DFT results

Crystal  Space group  System  Method  Mean atomic volume [Å^3/atom]
nickel trialuminide  R-3m  -0.75% equibiaxial strain in (0001)  CHGNet 0.3.0 (machine-learned potential)  14.3